{"compound": "orthorhombic Co2Sc6Sn", "space_group": "Immm, #71", "method": "PBE", "net magnetization [μ_B/atom]": 0.0}
{"compound": "orthorhombic NbRh", "space_group": "Pmma, #51", "method": "r2SCAN", "net magnetization [μ_B/atom]": 0.0}
{"compound": "cubic BN (boron nitride)", "space_group": "F-43m, #216", "method": "r²SCANh", "net magnetization [μ_B/atom]": 0.0}
{"compound": "monoclinic Be3S6Sc2", "space_group": "P2/m, #10", "method": "r2SCAN", "net magnetization [μ_B/atom]": 0.0}
{"compound": "tetragonal GeLiMn2", "space_group": "P4/nmm, #129", "method": "r2SCAN", "net magnetization [μ_B/atom]": 0.0}
{"compound": "tetragonal F4HgTl2", "space_group": "P4/mmm, #123", "method": "r2SCAN", "net magnetization [μ_B/atom]": 0.0}
{"compound": "Ba", "space_group": "Fm-3m", "method": "r2SCAN", "net magnetization [μ_B/atom]": 0.0}
{"compound": "monoclinic BaKO4Ru", "space_group": "C2/m, #12", "method": "r2SCAN", "net magnetization [μ_B/atom]": 0.0}
{"compound": "FeVO3", "space_group": "R3c", "method": "PBE+U", "net magnetization [μ_B/atom]": 0.0, "measured": "FeVO3 (phase not stated): saturation moment per atom = 0.03 μB (4.2 K, at 11 kG, weak net moment, vibrating coil magnetometer)"}
{"compound": "monoclinic Cu2LaS4Sb", "space_group": "P2_1, #4", "method": "PBE", "net magnetization [μ_B/atom]": 0.0}
{"compound": "tetragonal Mn2PRbTe", "space_group": "I4mm, #107", "method": "r2SCAN", "net magnetization [μ_B/atom]": 0.0}
{"compound": "trigonal Mg2N2Zn", "space_group": "P3m1, #156", "method": "HSE06", "net magnetization [μ_B/atom]": 0.0}
{"compound": "triclinic AuBiGd2O6", "space_group": "P-1, #2", "method": "r2SCAN", "net magnetization [μ_B/atom]": 0.0}
{"compound": "tetragonal GdHRuSi", "space_group": "P4/nmm, #129", "method": "r2SCAN", "net magnetization [μ_B/atom]": 1.8}
{"compound": "SrCa2F6", "space_group": "Immm", "method": "r²SCAN+rVV10", "net magnetization [μ_B/atom]": 0.0}
{"compound": "tetragonal FeGaLi2O4", "space_group": "I-42m, #121", "method": "HSE06", "net magnetization [μ_B/atom]": 0.0}
{"compound": "cubic Ba2NbO6Tl", "space_group": "Fm-3m, #225", "method": "HSE06", "net magnetization [μ_B/atom]": 0.0}
{"compound": "tetragonal CoGe2Ta6", "space_group": "I422, #97", "method": "PBE", "net magnetization [μ_B/atom]": 0.0}
{"compound": "hexagonal B2Nb6Si", "space_group": "P-62m, #189", "method": "PBE", "net magnetization [μ_B/atom]": 0.0}
{"compound": "cubic LiPd6Tb", "space_group": "Fm-3m, #225", "method": "r2SCAN", "remark": "4f moments left out", "net magnetization [μ_B/atom]": 0.0}
{"compound": "tetragonal MoSi4V", "space_group": "P4/mmm, #123", "method": "r2SCAN", "net magnetization [μ_B/atom]": 0.0}
{"compound": "CrB-type strontium monosilicide", "method": "PBE", "net magnetization [μ_B/atom]": 0.0}
{"compound": "hexagonal CaCo2Ni3", "space_group": "P6/mmm, #191", "method": "r2SCAN", "net magnetization [μ_B/atom]": 0.9}
{"compound": "Ac2AlSn", "space_group": "Fm-3m", "method": "r2SCAN", "net magnetization [μ_B/atom]": 0.0}
{"compound": "hexagonal ArCrI3", "space_group": "P6_3/mmc, #194", "method": "PBE", "net magnetization [μ_B/atom]": 0.0}
{"compound": "TlBiKrO2", "space_group": "Cmcm", "method": "r²SCAN+rVV10", "net magnetization [μ_B/atom]": 0.0}
{"compound": "rhombohedral NbO6Ra2Sc", "space_group": "R-3m, #166", "method": "r2SCAN", "net magnetization [μ_B/atom]": 0.0}
{"compound": "rhombohedral RhTe4Y3", "space_group": "R3m, #160", "method": "r²SCAN+rVV10", "net magnetization [μ_B/atom]": 0.0}
{"compound": "tetragonal I3RbTl2", "space_group": "I4/mmm, #139", "method": "HSEsol", "net magnetization [μ_B/atom]": 0.0}
{"compound": "orthorhombic Lu2Ru3Si5", "space_group": "Ibam, #72", "method": "r2SCAN", "net magnetization [μ_B/atom]": 0.0}
{"compound": "cubic Li3NbTe4", "space_group": "P-43m, #215", "method": "r2SCAN", "net magnetization [μ_B/atom]": 0.0}
{"compound": "orthorhombic Cl8F3Mn2Na7", "space_group": "Cmcm, #63", "method": "r²SCAN+U", "net magnetization [μ_B/atom]": 0.0}